{"compound": "O₅SW₂", "space_group": "P4mm", "method": "PBE0", "computed minimum direct band gap [eV]": 2.573}